ZnInGa5 (space group P4/mmm) / r²SCAN / states at the Fermi level per eV per atom of its element (Zn 3d) 0.014 / states at the Fermi level per eV per atom of its element (In 5s) 0.11 / states at the Fermi level per eV per atom of its element (In 5p) 0.20 / states at the Fermi level per eV per atom of its element (Ga 4s) 0.10 / states at the Fermi level per eV per atom of its element (Ga 4p) 0.31
CdSiAsP (space group Cc, monoclinic) / HSE / calculated band gap 1.82 eV
Ca$_{3}$Zn$_{2}$Sn$_{3}$ (space group Cmcm, orthorhombic) / r²SCAN / reflectance (450 nm) 59 % / reflectance (550 nm) 56 % / reflectance (633 nm) 55 % / reflectance (650 nm) 55 %
KAgF$_{3}$ (potassium trifluoroargentate(II)) (space group Pnma, orthorhombic) / r2SCAN shifted to the HSE06 gap / refractive index at 589 nm (along a) 2.35 / refractive index at 589 nm (along b) 3.23 / refractive index at 589 nm (along c) 2.37
Fe$_{2}$Pt$_{3}$ (space group Fdd2, orthorhombic) / r²SCAN / site moments (Fe) 3.36 μB
CaTi(PO4)2 (space group P-3m1) / r²SCAN / electron mass (in the ab plane) 0.99 m_e / electron mass (along c) 4.9 m_e
CaFeBN (space group P4/nmm) / r²SCAN / magnetisation 0.48 T / spin polarisation at Fermi level -64 %
BaLa$_{3}$Te$_{4}$ (space group Cmmm, orthorhombic) / r2SCAN+rVV10 / permittivity at 633 nm (ε1) 0.58 / permittivity at 633 nm (ε2) 2.9
Rb$_{2}$AgScI$_{6}$ (space group Fm-3m, cubic) / r2SCAN+rVV10 / mean electron effective mass 2.10 m_e
BaMg$_{2}$Al$_{2}$ (space group I4/mmm, tetragonal) / r²SCAN / unscreened plasma energy of free electrons 4.54 eV / least unscreened plasma energy over polarisations 4.11 eV / lowest plasmon 10.49 eV / plasmonic quality −ε1/ε2 at 633 nm 0.29 / sunlight absorbed by an opaque piece 42 % / daylight through a 10 nm film 31 %
LaInIrO$_{6}$ (space group P-31c, trigonal) / r²SCAN / net magnetic moment 0.00 μB/atom
Pd2TeSe3 (space group C2/m) / r2SCAN+rVV10 / volume 21.0 Å³/atom